Calculated properties

## tetragonal Ag4 Hf1 Te4 (space group I-42m, no. 121)
r2SCAN with spin–orbit coupling results
intrinsic thermopower at 900 K with a scattering rate proportional to the density of states: 290 uV/K

## ThCr2Si2-type BaRu2As2
r2SCAN results
intraband plasma frequency Ωp: 3.0 eV
vF,rms: 0.47 ×10⁶ m/s
logarithmic average phonon frequency ω_log: 14 meV
Allen–Dynes root-mean-square phonon frequency ω2: 18 meV
EPC constant λ × second moment of the phonon energy ⟨ω²⟩: 72 meV²
phonon energy at which the cumulative electron-phonon coupling λ(ω) reaches half its total: 11 meV

## Ba4As2O (space group I4mm)
r2SCAN+rVV10 and r2SCAN results
main Raman peak position: 61 cm-1
area percentage of the strongest Raman peak: 27
scattering efficiency of the strongest Raman line: 730 ×10⁻⁹ per cm per sr
total Raman efficiency S_tot: 2700 ×10⁻⁹ per cm per sr
average ion-clamped dielectric constant: 7.64

## Ca2Al2SiO7 (space group P21), at 300 K
r2SCAN results
cubic force at classical thermal amplitudes (% of harmonic): 14
percentage contribution of four-phonon processes to the scattering of heat-carrying phonons: 19
tunnelling contribution as a percentage of thermal conductivity: 37

## Sr4HfZr3O12 (space group P-1)
r2SCAN results
static dielectric constant κ: 33.9

## orthorhombic Cr2 O8 Zr1 (space group Pmn21, no. 31)
r2SCAN results
average phonon frequency of the Cr atoms: 452 cm-1
average phonon frequency of the Zr atoms: 205 cm-1
average phonon frequency of the O atoms: 422 cm-1

## rhombohedral Al2 Cr3 Cu1 S8 (space group R3m, no. 160), evaluated at temperature T = 300 K
r2SCAN results
frequency ω at which the normalized cumulative κL reaches 50%: 47 cm-1
frequency ω at which the normalized cumulative κL reaches 90%: 103 cm-1

## HfMoO4 (space group C2/m)
r2SCAN+U and HSE06 results
optical dielectric constant: 5.34
ionic dielectric constant: 21.4
refractive index (RI): 2.31
double refraction: 0.417
sub-bandgap reflectance: 0.157
electronic polarizability volume: 10.3 Å³ per formula unit

## MgAgAs-type hafnium nickel tin
r2SCAN results
specific heat cv at 298 K: 0.199 J/(g K)

## hexagonal Al2 Ca1 P2 (space group P63/mmc, no. 194), evaluated at temperature T = 600 K
r2SCAN results
cubic force at classical thermal amplitudes (% of harmonic): 24
percentage contribution of four-phonon processes to the scattering of heat-carrying phonons: 12
tunnelling contribution as a percentage of thermal conductivity: 4

## γ′-gallium selenide (space group R-3m, no. 166)
r2SCAN+rVV10 results
√⟨u²⟩ per Cartesian component for Ga at 0 K: 0.045 Å
√⟨u²⟩ per Cartesian component for Se at 0 K: 0.043 Å

## CaBe2P2 (space group P-3m1), at 600 K
r2SCAN results
a-axis lattice thermal conductivity: 12 W/(m K)
κph ∥ b: 12 W/(m K)
c-axis phonon thermal conductivity kph: 7.7 W/(m K)

## monoclinic Bi1 O12 P4 (space group C2/c, no. 15)
r2SCAN results
rms displacement of Bi along the a axis at 298 K: 0.080 Å
u_rms(Bi) along b at 298 K: 0.082 Å
rms vibrational amplitude of bismuth in the c direction at 298 K: 0.081 Å
rms displacement of P along the a axis at 298 K: 0.081 Å
u_rms(P) along b at 298 K: 0.080 Å
rms vibrational amplitude of phosphorus in the c direction at 298 K: 0.090 Å

## monoclinic Ag2 Se1 Te3 Y2 (space group Cm, no. 8)
r2SCAN and r2SCAN+rVV10 results
highest linear electro-optical (Pockels) coefficient: 3.52 pm/V
maximum electro-optic figure of merit n³r: 94.9 pm/V
largest electro-optic n³r normalised to the permittivity along the field: 5.50 pm/V

## hexagonal Ba1 Hf1 O9 Si3 (space group P-6c2, no. 188)
r2SCAN results
remark: signs depend on the cell's orientation
piezoelectric stress constant (e22): 0.17 C m⁻²

## pyroxene-type BiGaO3
r2SCAN results
remark: without LO-TO splitting
ω_max(Γ): 738 cm-1